DFT results

crystal & symmetry & system & functional & result \\
\hline
HfPt2S6 & No. 148 & - & r²SCAN+D3(BJ) & lattice constant a 6.060 Å; unit-cell edge length c 17.29 Å; theoretical density 6.894 g/cm³; average nearest-neighbour interatomic distance 2.416 Å \\
SnSi5 & I-4m2 & +3.6% uniaxial strain along [110] & DFT-r2SCAN & lattice constant a 4.024 Å; unit-cell edge length c 16.79 Å; theoretical density 3.169 g/cm³; average nearest-neighbour interatomic distance 2.423 Å; shortest Sn–neighbor distance in the first coordination shell 2.561 Å; longest Sn–neighbour distance in the first coordination sphere 2.561 Å \\
Sr2SnTe3 & C2/m & - & DFT-PBEsol & lattice constant a 7.968 Å; lattice constant b 4.603 Å; unit-cell edge length c 11.35 Å; theoretical density 5.401 g/cm³; average nearest-neighbour interatomic distance 3.242 Å; average distance from Sr to its 6 nearest neighbors 3.292 Å \\
Al3Fe4 & No. 139 & +3% strain applied along the [001] axis & DFT-r2SCAN & lattice constant a 2.998 Å; unit-cell edge length c 20.00 Å; theoretical density 5.621 g/cm³; average nearest-neighbour interatomic distance 2.499 Å; shortest Fe–neighbor distance in the first coordination shell 2.461 Å; longest Fe–neighbour distance in the first coordination sphere 3.192 Å \\